trigonal Se in P3121 by GGA-PBEsol (remark: doubtful: it relaxed to a cell whose proportions differ from the given one's by over 8%) → G_VRH 20.36 GPa, Young's modulus (Voigt–Reuss–Hill average) 49.85 GPa, C11 38.66 GPa, C12 10.82 GPa, C13 29.46 GPa; vs experimental value: shear modulus = 6.46 GPa (gray), Young's modulus = 23.4 GPa (hexagonal, isotropic average of single-crystal elastic constants, ultrasonics), C11 = 18.7 GPa (hexagonal, single crystal, 300 K), C12 = 7.1 GPa (hexagonal, single crystal, 300 K), C13 = 26.2 GPa (hexagonal, single crystal, 300 K)